N at the Σ9 (114)[1-10] symmetric tilt grain boundary in bcc W, interstitial solute, N/A = 1.17 nm⁻² by r2SCAN → minimum N-W distance 2.04 angstrom, Bader charge q_B of the N impurity -1.55 e, Δδ_n (normal expansion, relative to clean GB) 0.06 angstrom